NiSe$_{5}$Te (space group P1, #1) was studied in r2SCAN+rVV10, where its formation energy equals -0.1 eV per atom.

Cs4Cu4MgCoAlF24 (space group P2/m) was studied in r2SCAN+U, where its formation energy equals -2.5 eV per atom.

Within r2SCAN, Al$_{5}$RuO$_{9}$ (aluminum ruthenium oxide) (space group P321, #150) is found to have a formation energy of -2.9 eV per atom.

Sc2Ir2B (space group Pmc21) was studied in r2SCAN, where its formation energy equals -0.9 eV per atom.